Simulation summary

Q: What does PBE+D3(BJ) give for LiBi8InTe14 (space group P2/m) (uniaxially strained by -4.5% along [010])?
A: The unit-cell edge length a is 7.617 Å, the b-axis length is 4.179 Å, the c is 23.89 Å, the D_calc is 7.822 g/cc, the nearest-neighbor distance averaged over all atoms is 3.032 Å and the shortest Bi–X distance (X in the first shell) is 3.012 Å.